## bixbyite In2O3 in Ia-3, (Ga_In + F_i) complex, charge 0, spin 1/2, on the In site with 6 O at a mean 2.18 Å, about C1 symmetry, nucleus: In with 6 O at 2.13 to 2.24 Å, 3.47 Å from the atom with the most spin
r2SCAN on HSE06 geometries results
quadrupole coupling eQVzz/h of ¹¹⁵In: -107 MHz
net spin on the atom (in its Voronoi cell): -0.002 electrons